Simulation summary

With r²SCAN, we obtain for intermetallic Ti3Nb3Ir2 [Pmm2, #25] a length of lattice vector c of 5.049 angstrom, a calculated density of 10.28 g/cc and an average nearest-neighbour interatomic distance of 2.602 angstrom.
Calculations on Ga5Al3As8 (gallium aluminum arsenide) [R3m, #160] (under uniaxial strain of +1% in the [11-20] direction) with r²SCAN yield a length of lattice vector c of 78.42 angstrom, a calculated density of 4.659 g/cc, an average nearest-neighbour interatomic distance of 2.455 angstrom, a minimum first-shell distance around As of 2.452 angstrom, a longest center-to-vertex distance in the As coordination polyhedron of 2.468 angstrom and an average transverse strain of -0.230 %.
With r²SCAN, we obtain for intermetallic Ag5Au2 [I4/mmm, #139] (biaxially strained by -1% in the (100) plane) a length of lattice vector c of 28.93 angstrom, a calculated density of 12.91 g/cc, an average nearest-neighbour interatomic distance of 2.854 angstrom, a minimum first-shell distance around Au of 2.854 angstrom, a longest center-to-vertex distance in the Au coordination polyhedron of 2.941 angstrom and an out-of-plane strain normal to (100) of 0.936 %.
With r²SCAN, we obtain for TiVO4 (titanium vanadium oxide) [I4_1md, #109] (under uniaxial strain of +1% in the [100] direction) a length of lattice vector c of 5.842 angstrom, a calculated density of 4.410 g/cc, an average nearest-neighbour interatomic distance of 1.856 angstrom, a minimum first-shell distance around V of 1.831 angstrom and a longest center-to-vertex distance in the V coordination polyhedron of 2.029 angstrom.